| formula | symmetry | case | functional | remark | result |
|---|---|---|---|---|---|
| diffusion of the pair of substitutional B and a vacancy on Si sites along the (103)[010] symmetric tilt grain boundary in C11b MoSi2 | - | - | RPBE | not checked against measurements | activation energy for migration along [010] 1.18 eV; activation energy for migration along [3̄01] 2.12 eV; lowest-direction migration energy relative to bulk 0.63 eV; migration barrier in the easiest direction minus the bulk's, plus the segregation energy -1.34 eV |
| cubic BN | F4̄3m | diffusion of the Sn(B)-V(B) complex, path: the lowest for long-range travel, charge -2 | r²SCAN | not checked against measurements | migration energy barrier 4.16 eV; ΔVm (> 0 if the migration barrier rises under compression) 1.3 Å3; strain derivative of the migration barrier for biaxial strain in the (001) plane (tensile positive), minimum over orientations -160 meV/%; strain derivative of the migration barrier for biaxial strain in the (001) plane (tensile positive), maximum over orientations 162 meV/%; lower limit over orientations of the slope of hopping barrier versus tensile strain, uniaxial loading along [110] -138 meV/%; (∂Em/∂ε)_max over orientations, uniaxial stress along [110], tension positive 120 meV/% |
| orthorhombic TiSi₂ | Cmcm | migration of the W interstitial, axes a < c < b | PBEsol on r2SCAN geometries | not checked against measurements | Em along [100] 2.04 eV; barrier to migration parallel to the (010) plane 2.04 eV; upper bound on the barrier to 3D long-range migration, Em 3.37 eV; highest saddle-point energy along the W diffusion path relative to bulk W 6.65 eV |
| hexagonal Ru | P6₃/mmc | vacancy-mediated Sb diffusion, replacing ruthenium, with a ruthenium-site vacancy as its partner | RPBE on r2SCAN geometries | not checked against measurements | barrier to migration parallel to the (001) plane 2.32 eV; upper bound on the barrier to 3D long-range migration, Em 2.34 eV; maximum saddle-point energy of the dopant-moving jumps, with the lowest dopant–vacancy pair as zero 0.78 eV; binding energy of the solute–vacancy pair (positive values mean binding) 0.65 eV |
| diffusion of the pair of substitutional Ti and a vacancy on Al sites along the Σ3 (111)[11̄0] symmetric tilt grain boundary in CsCl-type RhAl | - | - | r²SCAN | not checked against measurements | activation energy for migration along [11̄0] 2.62 eV; activation energy for migration along [112̄] 2.62 eV; lowest-direction migration energy relative to bulk -0.28 eV; migration barrier in the easiest direction minus the bulk's, plus the segregation energy -1.31 eV |
| hexagonal Ti₃SiC₂ | P6₃/mmc | migration of the Rh interstitial | r²SCAN | not checked against measurements | barrier to migration parallel to the (001) plane 0.40 eV; upper bound on the barrier to 3D long-range migration, Em 8.52 eV; highest saddle-point energy along the Rh diffusion path relative to bulk Rh 0.35 eV |
| cubic AlIr | Pm3̄m | vacancy-mediated Bi diffusion, replacing aluminum, with an aluminum-site vacancy as its partner | RPBE on r2SCAN geometries | not checked against measurements; an upper bound; activation energies built on it missed their lab check | migration barrier in all three dimensions 1.80 eV; maximum saddle-point energy of the dopant-moving jumps, with the lowest dopant–vacancy pair as zero 0.99 eV |
| cubic CaF₂ | Fm3̄m | diffusion of the Na(Ca)-V(Ca) complex, path: the lowest for long-range travel, charge -3 | HSE | the pair may not be bound; not checked against measurements | migration energy barrier 1.87 eV; ΔVm (> 0 if the migration barrier rises under compression) 11.0 Å3; strain derivative of the migration barrier for biaxial strain in the (001) plane (tensile positive), minimum over orientations -157 meV/%; strain derivative of the migration barrier for biaxial strain in the (001) plane (tensile positive), maximum over orientations -9 meV/%; lower limit over orientations of the slope of hopping barrier versus tensile strain, uniaxial loading along [110] -60 meV/%; (∂Em/∂ε)_max over orientations, uniaxial stress along [110], tension positive 56 meV/% |
| trigonal Ta₂C | P3̄m1 | vacancy-mediated Hf diffusion, replacing tantalum, with a tantalum-site vacancy as its partner | RPBE on r2SCAN geometries | not checked against measurements; activation energies built on it missed their lab check | barrier to migration parallel to the (001) plane 3.35 eV; upper bound on the barrier to 3D long-range migration, Em 5.79 eV; maximum saddle-point energy of the dopant-moving jumps, with the lowest dopant–vacancy pair as zero 2.09 eV |
| cubic CoSi₂ | Fm3̄m | vacancy-mediated Rh diffusion, starting from an Rh_Si–V_Si pair, whose minimum-energy arrangement puts Rh on the Co sublattice | optB86b-vdW on r2SCAN geometries | not checked against measurements; an upper bound; a lower path may be missing; activation energies built on it missed their lab check | migration barrier in all three dimensions 1.96 eV; maximum saddle-point energy of the dopant-moving jumps, with the lowest dopant–vacancy pair as zero 1.54 eV |
| hexagonal TaB₂ | P6/mmm | vacancy-mediated vanadium diffusion, replacing tantalum, with a tantalum-site vacancy as its partner | r²SCAN | not checked against measurements; the ideal crystal is unstable in this method; activation energies built on it missed their lab check | barrier to migration parallel to the (001) plane 5.71 eV; upper bound on the barrier to 3D long-range migration, Em 8.32 eV; maximum saddle-point energy of the dopant-moving jumps, with the lowest dopant–vacancy pair as zero 4.02 eV |
| diffusion of the interstitial F in bulk Al3Sc | - | - | RPBE | the same calculation in r2SCAN missed its lab check | activation energy for migration 0.50 eV |
| cubic Cu | Fm3̄m | vacancy-mediated Bi diffusion, replacing copper, with a copper-site vacancy as its partner | RPBE on r2SCAN geometries | not checked against measurements | migration barrier in all three dimensions 0.77 eV; maximum saddle-point energy of the dopant-moving jumps, with the lowest dopant–vacancy pair as zero 0.24 eV; binding energy of the solute–vacancy pair (positive values mean binding) 0.53 eV |
| RhSi | Pnma | Ir migration by the vacancy mechanism, starting from Ir on Si's site and a vacancy of Si, whose lowest pair has Ir moved to Rh's site, axes b < a < c | PBEsol on r2SCAN geometries | not checked against measurements; activation energies built on it missed their lab check | Em along [010] 0.83 eV; upper bound on the barrier to 3D long-range migration, Em 1.81 eV; maximum saddle-point energy of the dopant-moving jumps, with the lowest dopant–vacancy pair as zero 0.83 eV |
| hexagonal ZrB₂ | P6/mmm | migration of the Zn interstitial | r²SCAN | not checked against measurements | Em along [001] 3.48 eV; upper bound on the barrier to 3D long-range migration, Em 3.58 eV; energy of the true interstitial relative to the lowest-energy configuration, in which it occupies a host site 3.33 eV; diffusion barrier between interstitial sites, excluding paths that rest on a host atom's site 0.26 eV |
| diffusion of the interstitial C along the coincidence interface of RuAl(110) with Si-terminated 3C-SiC(111) | - | 13:20 surface unit cells, twist angle 16.1°, in-plane strain in SiC of 0.8% and -1.3% | GGA-PBEsol | the same calculation in r2SCAN missed its lab check; an idealized interface | activation energy for migration along [001] 1.54 eV; activation energy for migration along [11̄0] 1.54 eV; lowest-direction migration energy relative to bulk -0.19 eV; migration barrier in the easiest direction minus the bulk's, plus the segregation energy -0.26 eV |
| rock-salt MgO | - | diffusion of the N(O)-V(O) complex, path: the lowest for long-range travel, charge -1 | GGA-PBEsol | not checked against measurements | migration energy barrier 4.64 eV |
| hexagonal TaN | P6̄m2 | migration of the Cu interstitial | PBEsol on r2SCAN geometries | not checked against measurements; a lower path may be missing | barrier to migration parallel to the (001) plane 4.01 eV; upper bound on the barrier to 3D long-range migration, Em 5.14 eV |
| W2N | I41/amd | V migration by the interstitial mechanism | r²SCAN | not checked against measurements; the host's order may not be its lowest; the ideal crystal is unstable in this method | Em along [010] 0.18 eV; migration barrier in all three dimensions 0.62 eV; highest saddle-point energy along the V diffusion path relative to bulk V 6.33 eV |
| diffusion of the pair of substitutional S and a vacancy on Ni sites along the (011) twin boundary in MnP-type NiSi | - | - | RPBE | not checked against measurements; a path might leave an antisite behind | activation energy for migration along [100] 2.18 eV; lowest-direction migration energy relative to bulk 0.34 eV; migration barrier in the easiest direction minus the bulk's, plus the segregation energy -0.32 eV |
| hexagonal WC | P6̄m2 | vacancy-mediated Sb diffusion, replacing carbon, with a carbon-site vacancy as its partner | r²SCAN | not checked against measurements; activation energies built on it missed their lab check | barrier to migration parallel to the (001) plane 4.16 eV; upper bound on the barrier to 3D long-range migration, Em 5.74 eV; maximum saddle-point energy of the dopant-moving jumps, with the lowest dopant–vacancy pair as zero 4.16 eV |
| tetragonal Ta₄N₅ | I4/m | migration of the Ti interstitial | r²SCAN | not checked against measurements | Em along [001] 5.18 eV; upper bound on the barrier to 3D long-range migration, Em 5.21 eV; highest saddle-point energy along the Ti diffusion path relative to bulk Ti 4.06 eV |
| cubic HfC | Fm3̄m | vacancy-mediated Ge diffusion, replacing carbon, with a carbon-site vacancy as its partner | RPBE on r2SCAN geometries | not checked against measurements; activation energies built on it missed their lab check | migration barrier in all three dimensions 3.24 eV; maximum saddle-point energy of the dopant-moving jumps, with the lowest dopant–vacancy pair as zero 3.24 eV |
| trigonal Al₃Ni₂ | P3̄m1 | Al vacancy hopping, native-atom diffusion, not impurity diffusion | r²SCAN | not checked against measurements; activation energies built on it missed their lab check | barrier to migration parallel to the (001) plane 0.73 eV; upper bound on the barrier to 3D long-range migration, Em 1.04 eV |